Relaxed structures from a DFT study of interstitial Mg at the perfect basal screw dislocation in AlN (P63mc)

They can include metastable forms and reference structures, such as a clean host or a free molecule. Learned potentials proposed many of the starting structures, and made any amorphous part.

The defect in the dipole's cell (Al288MgN288, charge +1, net moment 1 μB), relaxed in r2SCAN:
577
Lattice="16.2484 -14.9327 1.5532 16.1962 14.9327 -1.5536 0 0 12.4276" pbc="T T T"
N 22.731 7.23 -0.695
Al 10.133 7.761 -0.6
Al 20.93 7.788 -0.473
N 20.935 9.673 -0.462
Al 11.942 10.225 -0.467
Al 11.947 5.281 -0.372
N 11.931 7.18 -0.436
Al 15.543 7.756 -0.351
N 15.541 9.65 -0.372
Al 17.336 10.243 -0.363
N 21.001 4.66 -0.311
N 17.339 7.164 -0.35
N 17.33 12.138 -0.309
Al 15.537 12.725 -0.298
N 15.555 4.679 -0.247
Al 17.348 5.268 -0.243
N 11.926 2.192 -0.136
Al 15.533 2.78 -0.074
N 17.322 2.181 -0.011
Al 29.097 2.778 0.031
Al 23.951 3.067 0.035
Al 20.935 2.754 0.097
N 15.543 -0.305 0.161
Al 11.95 0.29 0.178
Al 17.326 0.281 0.172
N 25.48 2.098 0.159
N 3.778 2.195 0.157
N 17.337 -2.8 0.326
Al 15.546 -2.202 0.29
N 20.888 -0.357 0.301
N 11.96 -2.79 0.36
Al 20.914 -2.245 0.442
N 10.191 -0.306 0.358
Al 10.172 -2.192 0.498
Al 22.645 0.182 0.45
Al 7.445 2.786 0.506
Al 25.53 5.373 0.521
N 10.169 -5.246 0.598
N 7.444 4.684 0.576
Al 22.759 -4.672 0.652
N 22.749 -2.739 0.66
N 22.612 2.037 0.656
N 23.75 4.74 0.823
N 26.381 -5.263 0.921
Al 6.536 -4.669 0.917
N 6.522 -2.773 0.947
N 9.216 7.174 0.939
Al 23.656 7.771 0.855
Al 26.407 -2.24 0.996
Al 9.228 5.27 0.956
N 26.429 -0.362 1.094
N 20.041 7.156 1.101
Al 12.845 7.754 1.124
N 12.846 9.646 1.096
Al 20.031 10.247 1.112
N 28.188 -2.818 1.159
Al 4.731 -2.202 1.157
N 9.177 2.191 1.248
N 12.855 4.686 1.21
Al 20.056 5.263 1.24
N 14.639 7.168 1.203
Al 18.241 7.753 1.193
N 18.24 9.649 1.183
Al 14.642 10.236 1.18
N 14.637 12.131 1.242
Al 6.48 0.321 1.285
Al 28.206 0.269 1.291
N 18.261 4.671 1.321
Al 14.648 5.271 1.285
Al 18.23 12.73 1.252
N 4.718 -0.306 1.351
N 31.781 -0.311 1.378
Al 1.124 0.291 1.421
Al 12.838 2.79 1.403
N 14.622 2.19 1.489
Al 18.205 2.77 1.537
N 14.687 -12.752 1.599
N 19.963 2.146 1.624
N 28.192 2.169 1.572
Al 26.433 2.789 1.639
Al 18.247 -12.144 1.657
N 12.861 -0.302 1.747
Al 14.639 0.289 1.695
N 12.884 -10.254 1.834
N 18.261 -10.244 1.808
Al 14.673 -9.66 1.798
N 18.213 -0.329 1.755
Al 19.989 0.256 1.825
Al 4.685 2.801 1.755
Al 20.05 -9.648 1.912
N 14.662 -7.764 1.89
Al 12.873 -7.161 1.95
Al 18.249 -7.18 1.922
N 18.246 -5.287 1.931
Al 14.656 -4.687 1.914
N 14.651 -2.793 1.855
Al 12.86 -2.196 1.89
Al 18.225 -2.224 1.881
Al 9.218 0.275 1.902
N 6.437 2.174 1.922
N 20.049 -7.751 2.016
N 12.864 -5.271 1.985
Al 20.038 -4.715 2.017
N 20.019 -2.826 1.987
N 26.396 4.665 2.025
N 9.264 -7.692 2.131
N 9.234 -2.777 2.094
Al 6.508 5.264 2.118
Al 23.669 -7.176 2.241
N 23.673 -5.262 2.224
Al 9.251 -4.676 2.174
Al 23.672 -2.196 2.233
N 23.698 -0.199 2.171
Al 23.699 1.815 2.203
N 7.453 -5.264 2.448
N 22.749 7.101 2.427
Al 25.468 -4.69 2.462
N 25.455 -2.769 2.532
Al 7.453 -2.188 2.489
Al 22.773 5.178 2.523
Al 10.136 7.753 2.507
N 10.161 4.685 2.558
Al 20.955 7.738 2.633
N 20.948 9.639 2.642
Al 11.943 10.223 2.641
N 3.825 -2.792 2.713
Al 29.094 -2.22 2.734
N 7.496 -0.295 2.698
Al 25.595 0.148 2.682
Al 11.948 5.278 2.735
N 11.932 7.176 2.672
N 15.541 9.65 2.736
Al 17.336 10.239 2.743
Al 10.154 2.797 2.789
N 20.981 4.62 2.793
N 17.337 7.163 2.754
Al 15.541 7.755 2.755
N 17.329 12.135 2.797
Al 15.537 12.724 2.81
N 29.092 -0.322 2.851
Al 30.882 0.278 2.944
N 15.548 4.679 2.857
Al 17.341 5.269 2.857
N 2.027 -0.306 2.952
Al 3.809 0.304 2.95
N 25.405 2.063 3.049
N 11.925 2.192 2.969
Al 15.516 2.781 3.032
N 17.292 2.177 3.094
Al 29.089 2.777 3.148
N 17.355 -12.745 3.187
Al 15.571 -12.153 3.17
Al 20.891 2.721 3.152
N 15.571 -10.256 3.336
N 15.532 -0.31 3.269
Al 11.949 0.289 3.284
Al 17.312 0.278 3.279
N 3.78 2.194 3.265
Al 11.991 -9.653 3.422
Al 17.36 -9.66 3.37
Al 15.559 -7.175 3.446
N 17.333 -2.806 3.438
Al 15.542 -2.205 3.398
N 20.874 -0.393 3.423
N 20.96 -10.232 3.465
N 11.962 -7.758 3.507
N 17.352 -7.766 3.465
N 15.552 -5.282 3.467
Al 11.963 -4.681 3.545
Al 17.344 -4.7 3.479
N 11.958 -2.793 3.467
N 10.19 -0.306 3.463
N 22.553 1.977 3.55
Al 20.959 -7.179 3.591
N 20.961 -5.276 3.59
Al 20.901 -2.271 3.555
Al 10.17 -2.191 3.604
Al 7.446 2.787 3.613
Al 25.452 5.261 3.647
Al 10.176 -7.146 3.676
N 10.167 -5.259 3.716
N 7.444 4.684 3.683
N 22.754 -7.766 3.767
Al 22.752 -4.691 3.758
N 22.736 -2.768 3.758
Al 22.625 0.112 3.762
N 26.385 -5.274 4.028
Al 6.537 -4.673 4.024
N 9.218 7.172 4.048
Al 23.649 7.746 3.951
N 6.522 -2.778 4.055
Al 26.403 -2.25 4.141
N 23.692 4.596 4.125
Al 9.229 5.268 4.065
N 20.035 7.149 4.204
Al 12.843 7.756 4.234
N 12.842 9.651 4.207
Al 20.032 10.24 4.21
N 28.189 -2.815 4.267
Al 4.733 -2.202 4.264
N 26.428 -0.358 4.255
N 12.852 4.685 4.317
Al 20.039 5.255 4.335
N 14.637 7.17 4.31
Al 18.238 7.751 4.295
N 18.239 9.647 4.289
Al 14.639 10.237 4.288
N 14.635 12.133 4.35
Al 6.481 0.323 4.391
Al 28.2 0.262 4.419
N 9.179 2.191 4.355
N 18.242 4.673 4.423
Al 14.644 5.274 4.391
Al 18.231 12.728 4.357
N 4.72 -0.307 4.457
N 31.782 -0.311 4.486
Al 1.125 0.289 4.527
Al 12.833 2.79 4.511
N 14.614 2.189 4.599
Al 18.182 2.774 4.631
N 14.669 -12.756 4.702
N 19.936 2.155 4.705
N 28.147 2.165 4.66
Al 26.387 2.783 4.673
Al 18.25 -12.145 4.765
Al 14.634 0.288 4.803
Al 23.618 2.735 4.833
N 12.89 -10.262 4.942
N 18.262 -10.246 4.916
Al 14.678 -9.66 4.904
N 12.858 -0.303 4.854
N 18.201 -0.329 4.862
Al 19.97 0.265 4.929
Al 4.687 2.801 4.862
Al 20.051 -9.651 5.019
N 14.66 -7.765 4.996
Al 18.249 -7.18 5.03
N 18.245 -5.288 5.04
Al 14.655 -4.689 5.021
N 14.648 -2.795 4.963
Al 12.857 -2.196 4.996
Al 18.224 -2.224 4.992
Al 9.219 0.277 5.008
N 6.439 2.174 5.029
N 20.048 -7.757 5.124
Al 12.871 -7.166 5.054
N 12.864 -5.277 5.089
Al 20.038 -4.717 5.134
N 20.017 -2.828 5.11
N 26.412 4.651 5.113
N 9.246 -7.775 5.23
N 9.233 -2.775 5.201
Al 6.509 5.262 5.227
Al 23.669 -7.183 5.348
N 23.671 -5.274 5.33
Al 9.246 -4.671 5.279
N 23.682 -0.374 5.261
Al 23.67 -2.26 5.358
N 7.455 -5.284 5.546
N 22.729 7.161 5.539
Al 25.473 -4.713 5.576
N 25.461 -2.814 5.648
Al 7.452 -2.184 5.595
Al 10.137 7.75 5.62
N 10.162 4.683 5.667
Al 22.721 5.276 5.654
Al 20.932 7.757 5.738
N 20.941 9.653 5.749
Al 11.934 10.237 5.749
N 3.825 -2.797 5.814
Al 29.094 -2.215 5.845
N 7.497 -0.293 5.804
Al 25.428 0.25 5.751
Al 11.949 5.278 5.844
N 11.934 7.174 5.781
N 15.538 9.653 5.842
Al 17.333 10.242 5.847
Al 10.154 2.797 5.899
N 20.942 4.667 5.906
N 17.332 7.167 5.86
Al 15.537 7.758 5.861
N 17.328 12.138 5.903
Al 15.536 12.727 5.917
N 29.096 -0.315 5.961
N 15.541 4.681 5.964
Al 17.331 5.273 5.962
N 2.029 -0.306 6.057
Al 3.81 0.304 6.056
Al 30.883 0.281 6.052
N 11.926 2.193 6.08
N 25.284 2.197 6.071
Al 15.511 2.783 6.14
N 17.286 2.18 6.201
Al 20.854 2.762 6.216
Al 29.08 2.788 6.242
N 17.352 -12.747 6.291
Al 15.569 -12.152 6.273
N 22.573 2.099 6.297
N 15.573 -10.256 6.441
N 15.53 -0.308 6.377
Al 11.95 0.291 6.392
Al 17.31 0.281 6.388
N 3.781 2.194 6.37
Al 17.362 -9.658 6.477
Al 11.99 -9.649 6.519
N 17.332 -2.803 6.548
Al 15.541 -2.204 6.505
N 20.901 -0.349 6.514
N 20.961 -10.232 6.573
N 11.959 -7.756 6.61
N 17.352 -7.764 6.573
Al 15.56 -7.172 6.552
N 15.553 -5.28 6.573
Al 11.96 -4.683 6.647
Al 17.345 -4.696 6.587
N 11.956 -2.794 6.573
N 10.191 -0.303 6.569
Al 20.957 -7.185 6.7
N 20.957 -5.288 6.699
Al 10.171 -2.186 6.709
Al 20.923 -2.241 6.663
Al 22.668 0.246 6.699
Al 7.446 2.787 6.722
Al 25.451 5.299 6.725
Al 10.167 -7.159 6.762
N 10.164 -5.267 6.81
N 7.445 4.683 6.791
N 22.755 -7.768 6.877
Al 22.748 -4.709 6.873
N 22.726 -2.813 6.876
Al 23.651 7.794 7.048
N 26.386 -5.283 7.144
Al 6.535 -4.672 7.122
N 6.522 -2.777 7.156
Al 26.385 -2.203 7.223
N 23.691 4.644 7.175
Al 9.229 5.265 7.173
N 9.218 7.166 7.157
N 26.386 -0.292 7.297
N 20.02 7.173 7.314
Al 12.842 7.762 7.34
N 12.839 9.659 7.312
Al 20.025 10.25 7.317
N 28.172 -2.796 7.371
Al 4.732 -2.203 7.367
N 12.855 4.685 7.427
Al 20.009 5.283 7.444
N 14.637 7.172 7.419
Al 18.226 7.762 7.403
N 18.233 9.655 7.395
Al 14.637 10.241 7.394
Al 6.48 0.324 7.499
Al 28.176 0.276 7.513
N 9.178 2.192 7.463
Al 23.733 2.71 7.529
N 18.228 4.678 7.53
Al 14.646 5.274 7.502
N 14.631 12.137 7.455
Al 18.228 12.732 7.463
N 4.72 -0.307 7.563
N 31.784 -0.308 7.59
Al 1.126 0.291 7.633
Al 12.838 2.79 7.623
N 14.623 2.192 7.714
Al 18.182 2.779 7.731
Al 26.43 2.858 7.732
N 14.66 -12.752 7.797
N 19.942 2.175 7.789
N 28.153 2.182 7.757
Al 18.252 -12.144 7.869
Al 14.637 0.291 7.912
N 12.89 -10.254 8.039
N 18.263 -10.245 8.022
Al 14.678 -9.655 8.008
N 12.86 -0.301 7.962
N 18.218 -0.318 7.964
Al 19.995 0.282 8.024
Al 4.686 2.802 7.97
Al 20.051 -9.651 8.128
N 14.66 -7.761 8.1
Al 18.252 -7.175 8.137
N 18.249 -5.281 8.147
Al 14.656 -4.684 8.126
N 14.649 -2.792 8.071
Al 12.858 -2.195 8.102
Al 18.232 -2.214 8.095
Al 9.219 0.277 8.116
N 6.437 2.174 8.136
N 20.048 -7.759 8.233
Al 12.872 -7.157 8.155
N 12.864 -5.269 8.191
Al 20.042 -4.703 8.237
N 20.026 -2.809 8.213
N 26.417 4.705 8.2
N 9.243 -7.745 8.325
N 9.236 -2.765 8.302
N 23.662 -0.322 8.298
Al 6.509 5.264 8.335
N 23.678 -5.277 8.443
Al 9.252 -4.658 8.377
Al 23.654 -2.217 8.434
Al 23.674 -7.182 8.459
N 7.46 -5.25 8.65
N 22.718 7.216 8.616
Al 25.472 -4.686 8.676
N 25.455 -2.775 8.743
Al 7.452 -2.184 8.699
Al 22.703 5.34 8.671
Al 10.136 7.757 8.723
Al 25.41 0.283 8.81
N 10.162 4.683 8.775
Al 20.922 7.781 8.843
N 3.822 -2.789 8.92
Al 29.089 -2.204 8.946
N 7.497 -0.292 8.91
N 11.932 7.176 8.886
N 15.539 9.652 8.948
N 20.934 9.671 8.857
Al 11.93 10.247 8.853
N 29.089 -0.311 9.049
N 25.226 2.222 8.978
Al 10.154 2.797 9.007
N 20.939 4.705 8.999
Al 11.949 5.279 8.95
N 17.335 7.167 8.973
Al 15.539 7.758 8.97
Al 17.332 10.247 8.956
N 17.327 12.142 9.01
Al 15.534 12.731 9.022
N 15.55 4.68 9.076
Al 17.34 5.272 9.08
N 2.027 -0.303 9.164
Al 3.808 0.305 9.163
Al 30.879 0.289 9.152
N 22.552 2.141 9.19
N 11.927 2.193 9.187
N 17.321 2.186 9.323
Al 15.531 2.782 9.254
Al 20.857 2.805 9.287
N 17.355 -12.744 9.391
Al 15.574 -12.146 9.37
Al 29.101 2.79 9.361
N 15.573 -10.249 9.544
N 15.541 -0.303 9.483
Al 11.951 0.291 9.5
Al 17.323 0.285 9.493
N 3.778 2.195 9.477
Al 17.361 -9.655 9.582
Al 12.002 -9.627 9.622
Al 15.545 -2.2 9.611
N 20.921 -0.325 9.619
N 20.961 -10.232 9.681
N 17.353 -7.761 9.678
N 11.966 -7.736 9.712
Al 15.56 -7.17 9.658
N 15.555 -5.276 9.679
Al 17.347 -4.692 9.692
N 11.96 -2.786 9.68
N 17.337 -2.797 9.652
N 10.191 -0.302 9.678
Al 22.683 0.321 9.742
Al 20.96 -7.179 9.805
N 20.963 -5.281 9.801
Al 11.967 -4.673 9.753
Al 10.172 -2.186 9.817
Al 20.934 -2.22 9.764
Al 7.446 2.787 9.829
Al 25.512 5.392 9.828
Al 10.179 -7.125 9.853
N 10.17 -5.241 9.907
N 7.445 4.684 9.898
N 22.756 -7.766 9.986
Al 22.753 -4.691 9.973
N 22.736 -2.787 9.975
Al 23.855 3.008 10.008
Al 23.653 7.802 10.144
N 26.383 -5.274 10.243
Al 6.532 -4.661 10.231
N 23.706 4.85 10.164
N 6.52 -2.768 10.263
Al 26.383 -2.163 10.318
Al 9.228 5.27 10.279
N 9.217 7.173 10.262
N 26.375 -0.229 10.396
N 20.032 7.174 10.43
Al 12.843 7.76 10.443
N 12.841 9.655 10.411
Al 20.025 10.258 10.427
N 28.166 -2.782 10.476
Al 4.73 -2.198 10.474
N 12.856 4.686 10.534
N 14.638 7.17 10.526
Al 18.233 7.762 10.514
N 18.235 9.656 10.502
Al 14.64 10.238 10.5
Al 6.48 0.323 10.606
Al 28.205 0.296 10.619
N 9.177 2.191 10.57
N 18.258 4.671 10.645
Al 14.648 5.273 10.609
Al 20.039 5.281 10.564
N 14.636 12.132 10.56
Al 18.227 12.734 10.571
N 4.718 -0.304 10.67
N 31.779 -0.304 10.694
Al 1.123 0.294 10.739
Al 12.84 2.79 10.728
N 14.625 2.191 10.817
N 14.685 -12.745 10.889
N 28.304 2.142 10.877
N 20.054 2.179 10.941
Al 18.242 2.771 10.86
Mg 26.449 2.8 10.899
Al 18.248 -12.143 10.975
Al 14.64 0.291 11.018
N 12.884 -10.241 11.145
N 18.261 -10.243 11.128
Al 14.675 -9.654 11.116
N 12.863 -0.3 11.069
N 18.229 -0.312 11.07
Al 20.009 0.277 11.128
Al 4.684 2.802 11.076
Al 20.05 -9.648 11.234
N 14.663 -7.759 11.206
Al 18.251 -7.176 11.243
Al 14.658 -4.683 11.233
N 14.652 -2.79 11.176
Al 12.861 -2.194 11.21
Al 18.235 -2.213 11.199
Al 9.218 0.275 11.225
N 6.436 2.174 11.243
N 20.049 -7.753 11.34
Al 12.875 -7.153 11.265
N 12.866 -5.264 11.298
N 18.251 -5.281 11.252
Al 20.044 -4.703 11.336
N 20.029 -2.811 11.307
N 26.383 4.815 11.343
N 9.261 -7.672 11.417
N 9.237 -2.768 11.411
N 23.666 -0.261 11.411
Al 6.508 5.265 11.44
N 23.674 -5.262 11.55
Al 9.254 -4.665 11.487
Al 23.664 -2.188 11.52
Al 23.671 -7.174 11.565
N 7.456 -5.241 11.757
Al 25.47 -4.679 11.772
N 25.455 -2.765 11.835
Al 7.453 -2.187 11.808
Al 22.732 5.374 11.784
N 10.162 4.685 11.88
N 3.822 -2.784 12.03
N 7.496 -0.293 12.019
Al 25.458 0.277 11.991
Al 29.093 -2.215 12.055
Al 10.154 2.797 12.111
N 29.099 -0.329 12.169
N 2.025 -0.302 12.271
Al 3.808 0.304 12.271
Al 30.881 0.285 12.263
N 17.352 -12.743 12.502
Al 15.565 -12.153 12.484
N 15.568 -10.254 12.653
Al 17.358 -9.658 12.689
Al 11.985 -9.629 12.743
N 20.961 -10.231 12.787
N 17.351 -7.764 12.784
N 11.978 -7.729 12.822
Al 15.558 -7.172 12.766
N 15.553 -5.278 12.787
Al 17.345 -4.695 12.797
Al 20.962 -7.174 12.91
N 20.969 -5.268 12.907
Al 11.965 -4.679 12.864
Al 10.185 -7.137 12.977
N 22.755 -7.764 13.09
